Simulation summary

formula  system  functional  remark  isotropic ¹³C hyperfine coupling constant [MHz]  b(¹³C) (where A∥ = a + 2b) [MHz]
zinc blende SiC  chlorine on the carbon site (Cl_C), 3C polytype, charge +2, spin 1/2, about Td symmetry, nucleus: C with 4 Si at 1.87 to 1.89 Å, 3.57 Å from the atom with the most spin, mean of 6 alike  r2SCAN on HSE06 geometries  the cell is far too small for this state; in a test radical the isotropic part was over 25% off the all-electron value  17.8  -0.03